Calculated properties

Calculations on ordered Pd3Ga0.5Al0.5 [Cmmm] with r2SCAN meta-GGA yield an interband ε2 (3 eV) of 12 and an interband ε2 (5 eV) of 6.6.
Calculations on Pd8As2P [C2/m] with r2SCAN meta-GGA yield a mean Bader charge (Pd) of -0.04 e, a mean Bader charge (As) of 0.15 e and a mean Bader charge (P) of 0.03 e.